Simulation summary

According to HSE06 on r²SCAN geometries, an O atom (bonded to 2 In, 1 Ga and 1 Zn at 1.85 to 2.47 Å) in low-density amorphous InGaZnO₄ (5.53 g/cm³) (defect-free, quenched sample 3) (remark: such values missed their lab check; a learned potential made the glass) has a ¹⁷O C_Q of 5.24 MHz.